Crystal; Method; Remark; Gate dielectric density [g/cm^3]; High-frequency dielectric constant of the insulator
a-SiO₂/Ga₂AsP stack; DFT (r2SCAN); "a learned potential made the glass; this method failed its lab check"; 2.308; 2.179
a-Ga₂Mg₂O₅/4H-SiC stack; DFT (r2SCAN); a learned potential made the glass; 4.073; 3.116
amorphous Be0.5Lu0.5O1.07N0.12 on GaN; DFT (r2SCAN); a learned potential made the glass; 7.385; 3.603
a-Mg₀.₆Al₀.₄O₁.₂/InGaP₂ stack; DFT (r2SCAN); "a learned potential made the glass; this method failed its lab check"; 2.823; 2.707
amorphous Ta0.7Zr0.3O2.35 on Ge; DFT (r2SCAN); "a learned potential made the glass; this method failed its lab check"; 6.533; 4.086
a-Ga₀.₅La₀.₅O₁.₀₉N₀.₂₇/4H-SiC stack; DFT (r2SCAN); a learned potential made the glass; 5.726; 4.220
a-Er₀.₆Ga₀.₄O₁.₅/GaN stack; DFT (r2SCAN); a learned potential made the glass; 7.359; 3.579
a-Ga₀.₉Sc₀.₁O₁.₅/GaN stack; DFT (r2SCAN); a learned potential made the glass; 4.796; 3.409
a-Be₀.₈Hf₀.₂O₁.₂/GaN stack; DFT (r2SCAN); a learned potential made the glass; 4.647; 3.065
a-Ca₂Ga₂O₅/4H-SiC stack; DFT (r2SCAN); a learned potential made the glass; 3.841; 3.170
a-Y₀.₇Hf₀.₃O₁.₄₁N₀.₁₆/4H-SiC stack; DFT (r2SCAN); a learned potential made the glass; 6.248; 4.072
a-Sr₀.₆Ti₀.₄O₁.₀₂N₀.₂₅/4H-SiC stack; DFT (r2SCAN); a learned potential made the glass; 3.939; 3.736
a-LaO₁.₀₉N₀.₂₇/4H-SiC stack; DFT (r2SCAN); a learned potential made the glass; 5.848; 4.735
a-Zn₀.₆Zr₀.₄O₀.₈₅N₀.₃₇/InGaAs₂ stack; DFT (r2SCAN); "a learned potential made the glass; this method failed its lab check"; 5.339; 4.975
a-Al₂Hf₂O₇/MoS₂ monolayer stack; DFT (r2SCAN); "a learned potential made the glass; this method failed its lab check"; 6.537; 3.517
a-Tm₀.₉Zn₀.₁O₁.₄₅/Ge stack; DFT (r2SCAN); "a learned potential made the glass; this method failed its lab check"; 8.772; 3.795
a-Y₀.₇Ti₀.₃O₁.₆₅/GaN stack; DFT (r2SCAN); a learned potential made the glass; 4.665; 4.083
a-In₀.₈Si₀.₂O₁.₆/Si stack; DFT (r2SCAN); "a learned potential made the glass; this method failed its lab check"; 5.724; 3.761
a-Si₀.₈Al₀.₂O₁.₉/WS₂ monolayer stack; DFT (r2SCAN); "a learned potential made the glass; this method failed its lab check"; 2.261; 2.173
a-Al₀.₆Si₀.₄N₁.₁₃/Si stack; DFT (r2SCAN); "a learned potential made the glass; this method failed its lab check"; 2.848; 4.014
a-Nd₀.₇Y₀.₃O₁.₅/4H-SiC stack; DFT (r2SCAN); a learned potential made the glass; 6.015; 3.957
amorphous La0.8Hf0.2O1.37N0.15 on Si; DFT (r2SCAN); "a learned potential made the glass; this method failed its lab check"; 6.724; 4.479
a-Zn₀.₉Zr₀.₁O₁.₁/4H-SiC stack; DFT (r2SCAN); a learned potential made the glass; 5.505; 4.251
amorphous Si0.8Ge0.2O1.71N0.19 on 4H-SiC; DFT (r2SCAN); a learned potential made the glass; 2.567; 2.360